Computed values

Cu (111), bare, reaction HfCl4 → HfCl3* + Cl* at a full inhibitor layer of 2,2,6,6-tetramethyl-3,5-heptanedione (enol) (bound by Hthd → C11H19O2* + ½ H2; 1.3 per nm²), 1.48 nm² cell by r2SCAN+rVV10 (remark: an unconfirmed saddle; includes a rearrangement of the surface; the inhibitors move aside, over an unknown barrier) -> Bader charge on the reacting Cu atom in the transition state 0.11 e, Bader charge on the reacting Hf atom in the transition state 2.41 e, Bader charge on the reacting Cl atom in the transition state -0.62 e